Simulation summary

Task: estimate the a collision-limit estimate on PBE0-D3(BJ) result for the gas-phase reaction As(SMe)3 → As(SMe)2 + SMe (remark: not checked against measurements).
Answer: upper-bound log10 k(p→∞) at 200 °C, with k in s⁻¹ -7.1, upper-bound log10 k(p→∞) at 300 °C, with k in s⁻¹ -2.6 and upper-bound log10 k(p→∞) at 400 °C, with k in s⁻¹ 0.6

Q: What does transition-state theory on rev-vdW-DF2//r2SCAN+rVV10 give for the etch step (*Si)2(*SiH)SiH + HF(g) + H2O(g) → (*Si)2SiHF + *SiH2 + H2O(g) (HF breaking the Si-Si dimer bond, with H2O as the proton's relay) on Si(100)(2×1)-H, one H atop each dimer atom (1.18 nm^2 surface supercell) (remark: r2SCAN+rVV10 missed its lab check on barriers)?
A: The log10 of the unimolecular rate constant in s⁻¹ at 25 °C, adsorbed state to transition state is -9.0, the log10 of the unimolecular rate constant in s⁻¹ at 250 °C, adsorbed state to transition state is -0.6 and the log10 of the unimolecular rate constant in s⁻¹ at 600 °C, adsorbed state to transition state is 3.8.